According to optB86b-vdW on r2SCAN geometries, dissolved Mg in pentatitanium trisilicide (Ti5Si3) [P63/mcm] (chemical potentials bounded by the elemental phases or spontaneous vacancy formation, competing compounds not considered) (remark: not checked against measurements) has an activation energy for interstitial diffusion at equilibrium under Ti-rich conditions, referenced to the most stable site of 2.22 eV and an activation energy for interstitial diffusion at equilibrium under Si-rich conditions, referenced to the most stable site of 3.46 eV. At the PBEsol on r2SCAN geometries level, a Fe-on-C substitution (Fe_C) in titanium(IV) carbide (TiC) [Fm-3m] (chemical potentials bounded by the elemental phases or spontaneous vacancy formation, competing compounds not considered) (remark: not checked against measurements) shows a solution energy of Fe under Ti-rich conditions, relative to bulk Fe of 3.78 eV and a solution energy of Fe under C-rich conditions, relative to bulk Fe of 4.45 eV. At the rev-vdW-DF2 level, N2H4* on Ru(10-15) at an EtCp precoverage of 1.8 nm⁻² (in-plane cell area 1.69 nm²) shows a shortest N–Ru bond length between adsorbate and surface of 2.23 Å, a longest intra-adsorbate N-H bond length of 1.04 Å and a d(N–N) in the adsorbate of 1.46 Å. At the ωB97M-V/C-PCM//B3LYP-D4 level, GaCl2(H2O)–NHGa(OH)2(H2O) + H3O⁺(aq) (Ga–N acid hydrolysis, GaN cluster model) (3 additional explicit water molecules, 1 M etchant, hydrolysis) (remark: this method missed its lab check; includes the metal's uptake of water; the metal may hold too few waters; forms with a further bridge, which can be much lower, were left out) shows a complexation free energy at 25 °C (reactant complex minus separated reactants) of -18.9 kJ/mol, an activation free energy ΔG‡ for breaking the Ga-N bond at 25 °C (referenced to infinitely separated reactants) of 50.6 kJ/mol and a free energy of the product complex with respect to the isolated reactants at 25 °C of -45.1 kJ/mol. At the DFT (LDA) level, layered hexagonal (held flat) GaN with Ca on 8.33% of the cation sites and Ti on 8.33% of the cation sites (clamped to the wurtzite phase's (0001) plane at -2% biaxial strain, one quasi-random Ga40Ca4Ti4N48 cell) (remark: not checked against measurements) shows an energy relative to the wurtzite film of 561.6 meV per formula unit. According to harmonic transition-state theory on RPBE//rev-vdW-DF2, the reaction Ir(MeCp)(cod)* → Ir(cod)* + (MeCp)* on Ir(111) precovered with 7.4 O per nm² (1.61 nm² cell, cod: 1,5-cyclooctadiene) (remark: includes a transfer of charge that depends on the cell, and is probably overstated; DFT didn't follow the whole path; may be too fast, as any rise to the separated fragments isn't counted; the reactant is unbound in this method, so this means little) has a log10 kf(200 °C) in s⁻¹ of -6.1, a log10 kf(300 °C) in s⁻¹ of -2.8 and a log10 kf(400 °C) in s⁻¹ of -0.5. At the B3LYP-D4/C-PCM level, the transition structure of aqueous Al-N bond scission by water in the AlCl2(H2O)-NHAl(OH)2(H2O) cluster representing AlN (3 further explicit waters, in pure water, hydrolysis; at this point: Al-N breaks and H transfer) shows a length of the Al–N bond to the leaving group of 3.235 Å and an imaginary-mode frequency νi (magnitude) of 73 1/cm. According to r2SCAN+rVV10, the reaction S-S + H2 → S-H + H-S of one molecule with one S-S bond in GeS2 in the amorphous state (at one 2.06 Å bond picked for a low transition state, for a low product and as typical, with the attacked S bonded to 1 S and 1 Ge, and the leaving S to 1 S and 1 Ge at an angle of 101° to the bond) (remark: a learned potential made the glass) has a ZPVE contribution to the reactant-complex energy (w.r.t. the infinitely separated molecule and glass) of 0.06 eV and a ZPE correction to ΔE_rxn (relative to the separated gas molecule and glass) of 0.16 eV. According to DFT-r2SCAN, Si3Ge (P-4m2) doped with nitrogen to 3.8×10²⁰ cm⁻³ (1.04% of the silicon sites) (ordered alloy, neutral dopant array, 4 Si nearest neighbours, unrelaxed cell (undoped r2SCAN lattice), site symmetry m, SOC off) (remark: not checked against measurements; another form is close in energy, and other methods may prefer it; other states lie between the host-like edges) has a theoretical energy gap change due to doping, between the band edges of host character of 0.020 eV. According to PBEsol ΔSCF on r2SCAN+rVV10 geometries, a C atom (bonded to 3 H and C; 2.0 Å above the adsorbate-free surface's top heavy atom; one of 7 alike) of intact adsorbed Ti(OiPr)4 on bare (0001) β-Si3N4 (adsorbate coverage of 0.67 per nm²) (remark: its lab check passed, but had no case like this; the surface is metastable, as it has a lower form) has a C 1s binding energy (referenced to the vacuum level of the adsorbate-free surface, calibrated to one measured line) of 290.48 eV. According to transition-state theory on HSE06-D3(BJ)//r2SCAN+rVV10 with a ωB97M-V cluster correction, the reaction O-InMe2* + H2Se → O-InMe(SeH)* + CH4 (co-reactant's ligand exchange; following O-H* + InMe3 → O-InMe2* + CH4; the grafted In is bonded to one O and one OH of the surface) on α-cristobalite SiO2(101) with a single-silanol surface concentration of 4.9 × 10¹⁴ cm⁻² (in-plane supercell area of 1.63 nm²) (remark: r2SCAN+rVV10 missed its lab check on barriers) has a log10(kf/s⁻¹) at 300 °C starting from the adsorbed pre-reaction complex of 4.0 and a log10(kf/s⁻¹) at 400 °C starting from the adsorbed pre-reaction complex of 5.0. According to RPBE ΔSCF on r2SCAN+rVV10 geometries, a Cl atom (in Cl2MoO; bonded to Mo, and to Cu of the surface; one of 2 alike) of the adsorbed product of the step MoO2Cl2 → MoOCl2* + O* on bare Cu(111) surface (adsorbate coverage of 1.14 per nm²) (remark: not checked against measurements; not fully relaxed in its magnetic state; the product may have lower forms) has a Cl 2p3/2 BE shift (after adding the work function of the surface without adsorbates, reference: Cl attached to Mo in MoO2Cl2 vapor) of -2.99 eV.